Simulation summary

DFT (PBEsol) predicts that Ag₂MnF₅ (silver manganese fluoride) (space group C2/c) (remark: doubtful: it relaxed to a cell whose proportions differ from the given one's by over 8%) has a max. atomic spin moment ms of 3.303 Bohr magnetons.

HSE06+D3(BJ) gives a 2D sheet of VSn₃SSe₇ (space group Pm) (2-layer-thick film) a max. atomic spin moment ms of 1.508 Bohr magnetons.

r2SCAN meta-GGA predicts that N_O (next to 1 Co, 1 Cu and 2 Ni) in CuCoNiO₄ (copper cobalt nickel oxide) (space group Imma) (on 1 of 16 sublattice sites) (remark: doubtful: the cells may be in different spin or electronic states, so their differences needn't come from the stated change) has a max. atomic spin moment ms of 0.693 Bohr magnetons.

r2SCAN meta-GGA gives the (110) facet of V-Au compound VAu₈ (space group I4/mmm) (18.5 Å slab) (remark: not the ground state) a max. atomic spin moment ms of 2.631 Bohr magnetons.